dielectric-dependent range-separated hybrid r²SCAN run on Mo-substitutional Si in freestanding ML 2H-MoS₂ finished: favoured charge state q for EF in the middle of the gap = 0.00 e, most positive stable charge state = 1 e, lowest accessible stable charge state q = -2 e
dielectric-dependent range-separated hybrid r²SCAN run on Ru_W–V_Se complex in free-standing monolayer 2H-WSe₂ finished: favoured charge state q for EF in the middle of the gap = 0.00 e, most positive stable charge state = 1 e, lowest accessible stable charge state q = -1 e
rev-vdW-DF2 run on Te-substitutional O in freestanding ML 2H-MoTe₂ finished: favoured charge state q for EF in the middle of the gap = 0.00 e
dielectric-dependent range-separated hybrid r²SCAN run on F adatom on free-standing monolayer h-BN finished: favoured charge state q for EF in the middle of the gap = -1 e, most positive stable charge state = 1 e, lowest accessible stable charge state q = -1 e
dielectric-dependent range-separated hybrid r²SCAN run on Mn on W's site beside an adatom of H in free-standing monolayer 2H-WS2 finished: favoured charge state q for EF in the middle of the gap = 0.00 e, most positive stable charge state = 1 e, lowest accessible stable charge state q = -1 e
r²SCAN+rVV10 run on Sn on In's site beside a vacancy of Se in free-standing monolayer InSe finished: favoured charge state q for EF in the middle of the gap = 0.00 e